Simulation summary

Within SevenNet-0 (machine-learned potential), HfPt5Al (P4/mmm, No. 123) is found to have a bulk modulus B0 of 197 GPa.
LaCu4In (F-43m, No. 216) was studied in SevenNet-0 (machine-learned potential), where its bulk modulus B0 equals 98 GPa.